DFT results

formula	functional	remark	Al-F bond length within the adsorbate [Å]
Al(CH$_{3}$)$_{3}$F adsorbed on the W(110) surface	rev-vdW-DF2	a pose with a barely broken bond is lower; some starts fell apart, so it may be short-lived	1.79